Calculated properties

Within DFT-r2SCAN, tetragonal TiAl (P4/mmm) (L1_0, shear on (110) along [1-10] with the remaining stress components relaxed to zero) (remark: run without spin, though a magnetic state lies lower at the highest stress) is found to have a relative change in shear-plane spacing at 21% shear strain of -2.4 %, a relative change in shear-plane spacing at 22.5% shear strain of -2.7 %, a relative change in shear-plane spacing at 24.5% shear strain of -3.3 % and a relative change in shear-plane spacing at 28% shear strain of -5.1 %.